{"compound": "(-111) facet of monoclinic HfO2 bearing 2.3 terminal and 6.9 bridging chlorine atoms per square nanometer", "system": "methoxo(methyl)bis(methylcyclopentadienyl)hafnium adsorbed, 1.31 nm² surface unit cell", "method": "transition-state theory on HSE06-D3(BJ)//r2SCAN+rVV10", "remark": "not checked against measurements; includes the strain of a crowded layer", "Ea(molecular desorption, 250 °C) in the Arrhenius rate law [eV]": 0.84, "log10 of the molecular desorption rate constant in s⁻¹ at 150 °C": 8.6, "log10 of the molecular desorption rate constant in s⁻¹ at 250 °C": 10.6, "log10 of the molecular desorption rate constant in s⁻¹ at 350 °C": 11.8, "log10 of the molecular desorption rate constant in s⁻¹ at 450 °C": 12.8}
{"compound": "bare Ru(0001) slab", "system": "reaction CoCp2 → C10H9Co* + H* (by C-H scission; CoCp2 = bis(cyclopentadienyl)cobalt) at a full inhibitor layer of acetylacetone (enol) (bound by Hacac → C5H7O2* + ½ H2; 2.5 per nm²), less one molecule per cell,, 1.57 nm² slab cell, gas phase at 10 Pa", "method": "transition-state theory on optB88-vdW//r2SCAN+rVV10", "remark": "not checked against measurements; with estimated vibrations", "activation energy of the reaction from the adsorbed state, from the local Arrhenius slope at 250 °C [eV]": 0.15, "log10 k_fwd (k_fwd in s⁻¹, adsorbed reactant) at 250 °C": 10.3, "log10 of the backward rate constant (s⁻¹) at 250 °C": 10.5, "log10 of the reactive uptake coefficient at 250 °C": 0.0}
{"compound": "clean TiN(100)", "system": "reaction Mo(CO)6 → Mo(CO)5* + CO* at a full inhibitor layer of butyltrihydroxysilane (bound by Si(nBu)(OH)3 → SiC4H11O3* + ½ H2; 5.6 per nm²), 1.78 nm² surface unit cell", "method": "optB88-vdW//r2SCAN+rVV10", "remark": "not checked against measurements; a structure isn't fully relaxed; a surface atom is drawn up, over an unknown barrier; from a constrained structure, not a true saddle; its electronic state is in doubt", "ETS − E(separated reactants) [eV]": 9.48, "energy barrier with respect to the adsorbed state [eV]": 9.91, "change in transition-state energy due to the inhibitor (inhibited − uninhibited, most favorable site on each) [eV]": 10.29}
{"compound": "(101) surface of α-cristobalite SiO2 with an areal chlorine density of 4.9 nm⁻²", "system": "bis(ethylbenzene)molybdenum adsorbed, 1.63 nm² surface unit cell", "method": "transition-state theory on ωB97M-V//r2SCAN+rVV10", "remark": "not checked against measurements", "Ea(molecular desorption, 250 °C) in the Arrhenius rate law [eV]": 0.65, "log10 of the molecular desorption rate constant in s⁻¹ at 150 °C": 10.3, "log10 of the molecular desorption rate constant in s⁻¹ at 250 °C": 11.8, "log10 of the molecular desorption rate constant in s⁻¹ at 350 °C": 12.8}
{"compound": "bare Cu(111) slab", "system": "reaction [C6H5S]* + HfCl4 → Cl* + [C6H5S]HfCl3 at a full inhibitor layer of benzenethiol (bound by PhSH → C6H5S* + ½ H2; 5.4 per nm²), 1.48 nm² surface unit cell", "method": "optB88-vdW//r2SCAN+rVV10", "remark": "not checked against measurements; from a constrained structure, not a true saddle; the top may be a constrained point on the way into the layer", "ETS − E(separated reactants) [eV]": 0.66}
{"compound": "bare W(110) slab", "system": "reaction Al(iBu)3 → Al(iBu)2* + iBu* (Al(iBu)3 = triisobutylaluminium) at a full inhibitor layer of (dimethylamino)trimethylsilane (bound by SiMe3(NMe2) → SiC5H14N* + ½ H2; 2.0 per nm²), 1.48 nm² slab cell, gas phase at 10 Pa", "method": "transition-state theory on optB88-vdW//r2SCAN+rVV10", "remark": "not checked against measurements; from a constrained structure, not a true saddle; the inhibitors move aside, over an unknown barrier; with estimated vibrations", "log10 k_fwd (k_fwd in s⁻¹, adsorbed reactant) at 250 °C": -4.7}